Computed values

When Al2Au2La [I4/mmm] (element: Au) is calculated with PBEsol, harmonic, the single-axis r.m.s. vibration amplitude of gold at 298 K calculated with the PBEsol functional is 0.092 angstrom.
When Au4Sc [I4/m] (element: Au) is calculated with PBEsol, harmonic, the single-axis r.m.s. vibration amplitude of gold at 298 K calculated with the PBEsol functional is 0.081 angstrom.
We ran PBEsol, harmonic on Au2ThSi2 [I4/mmm] (element: Au) and found that its single-axis r.m.s. vibration amplitude of gold at 298 K calculated with the PBEsol functional is 0.102 angstrom.
When AcAu2Si2 [I4/mmm] (element: Au) is calculated with PBEsol, harmonic, the single-axis r.m.s. vibration amplitude of gold at 298 K calculated with the PBEsol functional is 0.091 angstrom.